Computed values

| Compound | Symmetry | Functional | Result |
|---|---|---|---|
| Rb11SbTe4 (211) surface | I4/m | r2SCAN+rVV10 | semilocal ionisation energy 2.03 eV; semilocal electron affinity 1.01 eV |
| RhSnF7 | Pnna | r²SCAN | formation energy -2.22 eV per atom |